Calculated properties

We ran WC on a (001) slab of NiGe4 (nickel germanide) (P4/nbm, #125) (t_film = 10.4 Å) and found that its work function Φ is 4.47 eV.
When a (110) slab of intermetallic RuPt5 (P4/mmm, #123) (t_film = 3.9 Å) is calculated with DFT (PBEsol) (remark: doubtful), the density of states N(E) averaged over approximately E_F ± 0.2 eV is 1.473 states/eV per atom.
When the La_Hf defect (site 2 of 2) in Hf2TaSnS8 (hafnium tantalum tin sulfide) (P3m1, #156) (on 1 of 8 sublattice sites) is calculated with MS0, the density of states N(E) averaged over approximately E_F ± 0.4 eV is 0.264 states/eV per atom.
When intermetallic VCo2Ga3 (P4/mmm, #123) is calculated with DFT (r2SCAN), the enthalpy of formation is -0.18 eV atom⁻¹.